compound  space group  method  average Bader volume of Ho [Å³]  average Bader volume of Os [Å³]  average Bader volume of Ge [Å³]
tetragonal Os4Ho5Ge10  P4/mbm  r²SCAN  16.1  22.2  19.3